Computed values

HSE06 ΔSCF on r2SCAN+rVV10 geometries predicts that an F atom (bonded to C; one of 6 alike) of intact adsorbed hexafluoroacetylacetone (enol) on hydroxyl-terminated monoclinic HfO2 (-111) (terminal OH: 2.3 nm⁻², bridging OH: 2.3 nm⁻², H2O: 2.3 nm⁻²) (coverage 0.76 per nm²) (remark: not checked against measurements; at best metastable, as a reacted form is lower; a bond of the surface opens) has a F 1s binding energy shift with respect to F bonded to C in Hhfac vapor, average of 6 like atoms of -1.82 eV.